Calculated properties

| compound | symmetry | case | functional | remark | result | observed |
|---|---|---|---|---|---|---|
| tetragonal Hf₂MoZr | P4/mmm | - | HSE06 hybrid DFT | - | calculated bandgap 0.0 eV | - |
| Ni2PdO4 | Cmmm | - | DFT (PBEsol) | - | largest single-site spin moment (m_max) 1.349 μB | - |
| orthorhombic HfTiZn₄ | Pmmm | - | SevenNet-l3i5 (machine-learned potential) | - | lowest zone-center optical phonon frequency (negative if imaginary) 82.46 cm⁻¹ | - |
| orthorhombic Au₅NiPd₂ | C222 | - | r2SCAN meta-GGA | - | ρ_calc 16.28 g/cm^3; average nearest-neighbor distance 2.791 Å; a 5.646 Å; unit-cell parameter b 7.944 Å; cell parameter along the c axis 5.714 Å; average distance from Ni to its 12 nearest neighbors 2.816 Å | - |
| cubic Ba₂O₆SnTi | Fm-3m | - | BLYP | - | volume 14 Å³ per atom | - |
| MoSeTe | R3m | - | TM | doubtful: it includes the strain energy of another functional's geometry | enthalpy of formation -0.5 eV/atom | - |
| orthorhombic Al₃Mo₂PtW₂ | Cmm2 | - | PET-OMat-S (machine-learned potential) | - | lowest zone-center optical phonon frequency (negative if imaginary) -62.89 cm⁻¹ | - |
| tetragonal SeTiY | P4/nmm | - | DFT (PBEsol) | - | elastic tensor component C13 40.73 GPa; elastic tensor component C33 142.6 GPa; elastic tensor component C44 43.01 GPa; largest single-site spin moment (m_max) 0.429 μB; ν (Hill average) 0.276 | - |
| hexagonal SrTe (strontium telluride) | P6₃/mmc | +1.2% uniaxial strain along [11-20] | r2SCAN meta-GGA | - | a 4.664 Å; cell parameter along the c axis 8.099 Å; ρ_calc 4.647 g/cm^3; average nearest-neighbor distance 3.372 Å; shortest Te–neighbor distance in the first coordination shell 3.372 Å; largest Te–ligand distance in the first coordination shell 3.381 Å | unstrained SrTe (rock-salt, Fm-3m): density 4.83 g/cm³ |
| rhombohedral AlCeLaO₆Ti | R3 | - | DFT-LDA | - | magnetic moment per atom 0.2 μ_B/atom | - |
| K2BaSrI6 | R3 | - | r2SCAN meta-GGA | - | a 8.751 Å; cell parameter along the c axis 22.90 Å; ρ_calc 3.492 g/cm^3; average nearest-neighbor distance 3.354 Å; shortest Ba–neighbor distance in the first coordination shell 3.425 Å; largest Ba–ligand distance in the first coordination shell 3.482 Å | - |
| tetragonal Ge₃Si₅ | P-4m2 | - | GFN1-xTB (tight binding) | - | volume 23 Å³ per atom | - |